wurtzite GaN (P63mc), Re on Ga's site, charge +3, spin 1/2, about Cs symmetry, nucleus: Ga with 4 N at 1.91 to 2.08 Å, 3.25 Å from the atom with the most spin, mean of 2 alike by HSE06 hybrid DFT (remark: the isotropic part lacks core polarization) => isotropic ⁶⁹Ga hyperfine coupling a 60.0 MHz, axial ⁶⁹Ga hyperfine coupling b (A∥ = a + 2b) 5.87 MHz
NbAl3 (I4/mmm), dissolved Ir, rich limits set by the pure elements or spontaneous vacancies, ignoring other compounds by optB86b-vdW on r2SCAN geometries (remark: the same calculation in r2SCAN missed its lab check) => equilibrium activation energy of diffusion by Al vacancies, from its most stable site (Nb-rich) 3.53 eV, equilibrium activation energy of diffusion by Al vacancies, from its most stable site (Al-rich) 5.41 eV
diamond (carbon), defect pair of Be at a substitutional site and Al at a substitutional site (BeC–AlC), charge +1, spin 1, about C3v symmetry, nucleus: Be with 6 C at 1.66 to 1.85 Å and 1 Al at 1.94 Å, part of the defect, 3.46 Å from the atom with the most spin by PBEsol on HSE06 geometries => isotropic ⁹Be hyperfine coupling a 0.58 MHz, axial ⁹Be hyperfine coupling b (A∥ = a + 2b) 0.10 MHz, quadrupole coupling eQVzz/h of ⁹Be 1.12 MHz, net spin on the atom (in its Voronoi cell) 0.021 electrons
diffusion of the pair of substitutional Ti and a vacancy on Si sites in bulk C11b MoSi2 by RPBE (remark: not checked against measurements) => migration barrier 1.05 eV
zinc-blende gallium monophosphide, Pt atom occupying a Ga lattice site (PtGa), in its lowest form at each charge by HSE06 hybrid DFT (remark: the spin is unsure; not checked against measurements) => isotropic principal value of the elastic dipole (positive if it expands the crystal) (charge 0) -0.8 eV
amorphous Ga-Zn oxide (Ga:Zn = 1:1), O atom (bonded to 2 Ga and 1 Zn; 3.90 Å from the defect) at an O vacancy holding one H (charge +1; as H on metal; the missing O was bonded to 2 Ga and 1 Zn; nearest metals Zn at 1.9 Å, Ga at 2.0 Å, Ga at 3.1 Å, Zn at 3.3 Å and Zn at 3.5 Å) by r2SCAN meta-GGA (remark: not checked against measurements; a learned potential made the glass; without the cell's charged background, about 0.2 eV higher per unit of positive charge; with the core hole its sign may differ) => initial-state O 1s binding-energy shift (relative to its element's mean in the defect-free film) 0.33 eV, initial-state O 1s binding-energy shift (relative to the same atom without the defect) -0.01 eV
interstitial O near the HfO2/Ge(001) interface, 1.1 Å into the Ge from interface 1, the upper (001) face of Ge against HfO2, bonded to 2 Ge at charge +2, bonded to 1 Ge + 1 Hf at charge -2 by HSE06 hybrid DFT (remark: one site in one model; one charge is only metastable; includes a wider rearrangement of the stack; its rebonding leaves an atom further out short of a bond; not converged with the cell's size; its depth differs with its charge; this method missed its lab check; includes rebonding) => mass-weighted displacement ΔQ between the charge states (0/-1) 18.2 amu^½ Å
3C-carborundum, S atom occupying a C lattice site (SC), charge +1, 1 unpaired electron, no free-carrier scattering by r2SCAN + T-matrix and Boltzmann transport (remark: this method missed its lab check on dopants that give free carriers; the defect's scattering is probably a little low; leaves out scattering by the defect's spin or reorientation; may not be converged in the phonon mesh; sensitive to a small gap between the defect's levels) => lattice thermal conductivity at 300 K (1e17 defects/cm³) 504 W/(m K), lattice thermal conductivity at 300 K (1e18 defects/cm³) 497 W/(m K), lattice thermal conductivity at 300 K (1e19 defects/cm³) 445 W/(m K), lattice thermal conductivity at 300 K (1e20 defects/cm³) 303 W/(m K), lattice thermal conductivity at 300 K (1e21 defects/cm³) 159 W/(m K)